DFT results

CaTlTeI (space group R3m) | LDA | volume: 34 Å³/atom
tetragonal LiZn2GaO4 (space group I-42m), Ag_Zn, on 1 of 8 sublattice sites | PBE0 | net spin moment of the cell: 1 μB | largest spin moment on one atom: 0.298 μB
tetragonal Ti4IrCo (space group P4/mmm) | r2SCAN | energy of formation: -0.5 eV/atom
tetragonal Pt3Al (space group P4/mbm), Rh_Pt (site 3 of 3), on 1 of 24 sublattice sites | HSE06 | density of states within about 0.4 eV of the Fermi level: 0.421 states/eV per atom
hexagonal HfNb2AlC2 (space group P6_3/mmc) | r²SCAN+rVV10 | energy of formation: -0.8 eV/atom
trigonal Ge9Si2C (space group P3m1), Sn_Si (site 2 of 2), on 1 of 6 sublattice sites | r2SCAN | lattice constant a: 3.879 Å | lattice constant c: 19.24 Å | mean distance from the doped site to its 4 nearest neighbours: 2.570 Å | change in volume per atom: 1.847 %
Ga2AlAs3 (space group R3), neutral As vacancy (site 2 of 4), 48-atom cell, from the pure elements | PBEsol | defect formation energy: 3.4 eV
monoclinic In3GaAl4Sb8 (space group Pm), V_In^{0} (site 3 of 3), 32 atoms per supercell | HSE06 | calculated widest gap near the Fermi level: 0.612 eV | calculated gap between filled and empty levels: 0.000 eV
monoclinic MgCd2Se3 (space group Cm), P_Se (site 2 of 6), on 1 of 12 sublattice sites | LDA | calculated gap between filled and empty levels: 0.000 eV
InGaSSe (space group C2/m), As substituting for S, 1 in 6 | DD-RSH-CAM | calculated widest gap near the Fermi level: 1.304 eV | calculated gap between filled and empty levels: 0.000 eV
BaMg, (101)-oriented slab, roughly 12 Å in thickness, outermost Ba sites occupied by La | vdW-DF-cx | density of states within about 0.2 eV of the Fermi level: 1.216 states/eV per atom
orthorhombic HgZnSTe (space group I2_12_12_1), V_Zn^{0}, 32-atom cell, μi = μi(pure element) | PBEsol | defect formation energy: 2.1 eV